Calculated properties

| compound | system | functional | remark | result |
|---|---|---|---|---|
| bare Ir(111) | band of the Si-H stretch of SiH2 bonded to three Ir (the higher in wavenumber of 2 such; one mode per cell) at the reacting site before the step SiH3* → SiH2* + H* (earlier: SiH4 dissociates at its bond to H), 1.0 nm² cell | rev-vdW-DF2 | not checked against measurements; one H had left the Si atom beforehand, which the equation doesn't show | IR band intensity per simulation cell (electric field along the surface normal) 17 km/mol |
| amorphous InZnO_x (In/Zn = 1/1) | O atom (bonded to 3 In and 1 Zn at 2.00 to 2.25 Å), defect-free, quenched sample 5 | r2SCAN with semicore states | such values missed their lab check; a learned potential made the glass | nuclear quadrupole coupling constant C_Q of ¹⁷O -2.68 MHz |
| rock-salt MgO | Ti_Mg-V_Mg associate, charge -1, spin 1/2, about Cs symmetry, nucleus: Ti with 6 O at 1.95 to 2.17 Å, part of the defect and with the most spin | HSE | transition-metal guests' couplings missed their lab check; the orbital term is left out, and may be large | ⁴⁷Ti anisotropic hyperfine coupling b (A∥ = a + 2b) 17.5 MHz |
| lone Re adatom at a B-type step edge on the Re(0001) surface | - | transition-state theory on r2SCAN+rVV10 | this method missed its lab check on barriers | k_edge per path for hopping along the step foot (T = 25 °C) 520 s⁻¹; k_edge per path for hopping along the step foot (T = 100 °C) 42000 s⁻¹; k_edge per path for hopping along the step foot (T = 250 °C) 6.2e+06 s⁻¹; k_edge per path for hopping along the step foot (T = 400 °C) 9.9e+07 s⁻¹ |